Computed values

Task: estimate the HSE06 result for Hg3Se2Cl2 [No. 199].
Answer: computed E_g (direct) 2.94 eV
Experiment gives it a band gap of 3.2 eV.

Task: estimate the r2SCAN result for calcium dioxide [No. 15].
Answer: net magnetization 0.00 Bohr magnetons per atom

Task: estimate the r2SCAN result for CsAgCl2 [P4/nmm].
Answer: formation energy from the elements -1.47 eV/atom

Task: estimate the r2SCAN+rVV10 result for ZnC5 [No. 164].
Answer: planar-surface α_s 61 %, plasmonic FOM (−Re ε/Im ε) at 633 nm 0.00 and R(633 nm) 30 %

Task: estimate the PBEsol result for Li4(BH4)Cl3 [No. 9].
Answer: formation energy from the elements -1.10 eV/atom

Q: What does r2SCAN+D4 give for bismuth sulfide bromide [No. 62]?
A: The calculated density is 6.02 g/cm³ and the formation energy ΔE_cp relative to the most competing phases is 11 meV per atom.
Experiment gives it a density of 6.83 g/cm³ (298 K, X-ray).

Q: What does r2SCAN give for YbAuHg [No. 189]?
A: The calculated density is 13.82 g/cm³, the formation energy ΔE_cp relative to the most competing phases is -28 meV per atom, the atomization energy per atom is 2.69 eV/atom and the DOS at the Fermi level is 0.75 per eV per atom.

Task: estimate the r2SCAN result for Cs4Mo3Re2O18 [No. 15].
Answer: static dielectric constant κ 6.3

Task: estimate the r2SCAN result for Zr2Cu [I4/mmm].
Answer: electrical resistivity of a square nanowire 8 nm wide at room temperature (r2SCAN) 49.4 μΩ-cm

Q: What does r2SCAN give for Mo2ReB2 [No. 127]?
A: The net magnetization is 0.00 Bohr magnetons per atom.

Task: estimate the HSE06 result for Ca3GeSe4 [No. 31].
Answer: computed energy band gap 1.47 eV

Task: estimate the r2SCAN with spin-orbit coupling result for CaMg2Bi2 [No. 164].
Answer: signed inversion gap at the r2SCAN level (positive if normal, negative if inverted) 0.64 eV

Q: What does the Bethe-Salpeter equation (on r2SCAN's bands) give for vacancy-ordered double perovskite Cs2TeBr6 [Fm-3m]?
A: The E_b^BSE (lowest singlet exciton) is 0.457 eV, the splitting between the lowest singlet and the lowest bright exciton is 0.000 meV, the first bright exciton's total oscillator strength is 1.06 per nm³ and the singlet–triplet energy gap ΔE_ST is 820.0 meV.

Task: estimate the r2SCAN result for Mg2CoH6 [No. 225].
Answer: calculated density 2.95 g/cm³, formation energy ΔE_cp relative to the most competing phases 39 meV per atom, atomization energy per atom 2.70 eV/atom and DOS at the Fermi level 0.12 per eV per atom

Task: estimate the rev-vdW-DF2 result for ScSCl [P21/m].
Answer: calculated density 2.69 g/cm³

Task: estimate the r2SCAN+rVV10 result for BeSn(PO4)2 [No. 81] (remark: without LO-TO splitting).
Answer: highest Γ-point phonon frequency 1197 cm^-1

Q: What does r2SCAN give for Mg2Ir5ZnB2 [No. 127]?
A: The calculated density is 14.15 g/cm³, the formation energy ΔE_cp relative to the most competing phases is -56 meV per atom, the atomization energy per atom is 5.79 eV/atom and the DOS at the Fermi level is 0.30 per eV per atom.

Q: What does r2SCAN give for Mg2WRe2O12 [Pbcn] (remark: without LO-TO splitting)?
A: The highest Γ-point phonon frequency is 1042 cm^-1.

Task: estimate the HSE06 result for In2Si2O7 [C2/m].
Answer: computed energy band gap 4.72 eV

Q: What does HSE06 give for Li13(PNO3)(PO4)3 [No. 6]?
A: The computed energy band gap is 5.65 eV.

Q: What does r2SCAN+rVV10 give for CaSnTe2 [No. 123]?
A: The computed energy band gap is 0.38 eV.

Task: estimate the r2SCAN+rVV10 result for copper selenocyanate [No. 186].
Answer: net magnetization 0.00 Bohr magnetons per atom

Task: estimate the r2SCAN+rVV10 result for In4Sn [R-3m].
Answer: minimum plasma frequency over all directions 8.02 eV, maximum directional plasma frequency ω_p,max 8.27 eV, root mean square Fermi velocity 12.17 10⁵ m/s, ρλ product 9.6 10⁻¹⁶ Ω m², minimum ρλ over the transport axes 9.0 10⁻¹⁶ Ω m² and resistivity–mean free path product along the least favorable axis 10.8 10⁻¹⁶ Ω m²

Q: What does GW (G0W0@r2SCAN) give for WSBr4 [I4] (start: r²SCAN)?
A: The computed energy band gap is 2.81 eV.

Task: estimate the PBEsol result for VWP2 [No. 44].
Answer: net magnetization 0.00 Bohr magnetons per atom

Task: estimate the r2SCAN result for Cs2Nb3TcO12 [No. 31].
Answer: calculated density 4.83 g/cm³, formation energy ΔE_cp relative to the most competing phases 37 meV per atom and atomization energy per atom 5.88 eV/atom

Q: What does PBE give for BaCO3 [P63mc]?
A: The calculated density is 4.17 g/cm³, the formation energy ΔE_cp relative to the most competing phases is 22 meV per atom and the atomization energy per atom is 6.09 eV/atom.
Experiment gives BaCO3 (witherite, Pnma) a density of 4.28 g/cm³ (approximate value).

Q: What does r2SCAN+rVV10 give for RbMgBr3 [No. 194] (remark: without LO-TO splitting)?
A: The highest Γ-point phonon frequency is 342 cm^-1.

Task: estimate the r2SCAN+rVV10 result for RaBeCl4 [No. 12].
Answer: formation energy from the elements -2.35 eV/atom

Q: What does HSE06 give for arsenic(III) oxychloride [No. 14]?
A: The computed E_g (direct) is 3.72 eV.

Q: What does r2SCAN+rVV10 give for KTiPSe5 [C2/m]?
A: The net magnetization is 0.00 Bohr magnetons per atom.

Q: What does r2SCAN, from the Fermi surface give for Y3Ag3Hg2 [P-62m]?
A: The mean intraband plasma frequency is 3.49 eV.